We ran B2GP-PLYP-D3(BJ)//ωB97X-D3(BJ) on the gas-phase dissociative ionization e⁻ + SiMe3(OH) → SiMe3⁺ + OH + 2 e⁻ (remark: not checked against measurements) and found that its thermochemical threshold energy at 0 K is 11.71 eV.

We ran r²SCAN-D4//ωB97X-D3(BJ) on the polar dissociation of an isolated ReCl4 molecule to ReCl3⁺ and Cl⁻ by electron impact (remark: not checked against measurements) and found that its thermochemical threshold energy at 0 K is 7.94 eV.